{"compound": "B₆N₅As", "space_group": "#8", "system": "at a pressure of 8 GPa", "method": "PBEsol", "volume [Å³ per atom]": 6.9}
{"compound": "PbSn₃S₄", "space_group": "#166", "method": "LDA", "volume [Å³ per atom]": 23.6}
{"compound": "ordered W₀.₅Mo₀.₅", "space_group": "#65", "system": "-1% (100) biaxial strain", "method": "PBEsol", "volume [Å³ per atom]": 15.3}
{"compound": "Fe₅Pt₂Ni₄Ag", "space_group": "#25", "method": "MACE-MPA-0 (machine-learned potential)", "volume [Å³ per atom]": 12.9}